Calculated properties

We ran r²SCAN+rVV10 on cubic CuZr<sub>4</sub>Te<sub>8</sub> (F-43m) and found that its small-sphere absorption in water over the 400–700 nm range is 17 μm²/μm³ and its small-sphere absorption in water over the 700–1350 nm range is 5.5 μm²/μm³.